Crystal; Space group; Case; Method; Remark; Result
a-SiO₂ with 4.1 surface OH sites per nm²; -; band of the rock of CH3 bonded to O (4 modes per cell) at the reacting site after the step O-H* + Si(nPr)(OMe)3 → O-Si(nPr)(OMe)2* + MeOH, 1.5 nm² cell; r2SCAN+rVV10; "such values missed their lab check in r2SCAN+rVV10; one small patch, and a learned potential made the glass; the product may have lower forms"; "mean harmonic wavenumber weighted by IR intensity 1199 cm^-1; harmonic frequency with H replaced by D 925 cm^-1"
clean Si(001)-(2×1) surface; -; band of the bend of GeH bonded to three Si (2 modes per cell) at the reacting site after the step GeH4(g) → GeH3* + H* (at neighbouring atoms of two dimers in one row (bare Ge and bare Ge)), 2.4 nm² cell; GGA-PBEsol; the product may have lower forms; mean harmonic wavenumber weighted by IR intensity 540 cm^-1
monoclinic HfO2; P21/c; N on O's site, charge +2, at a 3-fold site of O, C1 symmetry, local vibrational mode: the only one, mainly a stretch of O-N; r2SCAN meta-GGA; its lab check passed, but had no case like this; "harmonic frequency ω 966 cm^-1; harmonic vibrational frequency with the defect's ¹⁴N replaced by ¹⁵N 949 cm^-1; harmonic frequency ω with an O atom 1.41 Å away from the defect's N labeled as ¹⁸O instead of ¹⁶O 943 cm^-1"
β-Si₃N₄(0001) surface terminated with 6.0 NH₂ and 6.0 NH per nm²; -; "band of the rock of CH3 bonded to Si (the 2nd highest in wavenumber of 3 such; one mode per cell) at the reacting site after the step N-H* + SiMe3Cl → N-SiMe2Cl* + CH4, 1.5 nm² cell"; GGA-PBEsol; "such values missed their lab check in r2SCAN+rVV10; the product may have lower forms"; harmonic frequency ω 744 cm^-1